First-principles data

According to r²SCAN, Y2CuAl [P4/mmm] has a principal component of the electric field gradient at the aluminum site of -1.70 ×10²¹ V/m², a (Vxx − Vyy)/Vzz at the Al site of 0.00, an Al quadrupolar coupling constant CQ (absolute value) of 6.02 MHz and a maximum aluminum nuclear quadrupole resonance (NQR) frequency of 1.81 MHz. According to r²SCAN, Fe3Rh4In [P4/mmm] has a principal component of the electric field gradient at the rhodium site of 0.89 ×10²¹ V/m², a (Vxx − Vyy)/Vzz at the Rh site of 0.58, a principal component of the electric field gradient at the indium site of 0.48 ×10²¹ V/m², a (Vxx − Vyy)/Vzz at the In site of 0.00, an In quadrupolar coupling constant CQ (absolute value) of 8.92 MHz and a maximum indium nuclear quadrupole resonance (NQR) frequency of 1.49 MHz. At the r²SCAN level, TiAu4Zn [C2/m] shows a principal component of the electric field gradient at the titanium site of 1.98 ×10²¹ V/m², a (Vxx − Vyy)/Vzz at the Ti site of 0.17, a Ti quadrupolar coupling constant CQ (absolute value) of 11.8 MHz, a maximum titanium nuclear quadrupole resonance (NQR) frequency of 2.52 MHz, a principal component of the electric field gradient at the zinc site of -2.03 ×10²¹ V/m² and a (Vxx − Vyy)/Vzz at the Zn site of 0.18. According to r2SCAN+rVV10, ZnAu2I4 [I-42m] has a principal component of the electric field gradient at the zinc site of 1.59 ×10²¹ V/m², a (Vxx − Vyy)/Vzz at the Zn site of 0.00, a Zn quadrupolar coupling constant CQ (absolute value) of 4.68 MHz, a maximum zinc nuclear quadrupole resonance (NQR) frequency of 1.40 MHz, a principal component of the electric field gradient at the iodine site of -27.8 ×10²¹ V/m² and a (Vxx − Vyy)/Vzz at the I site of 0.28.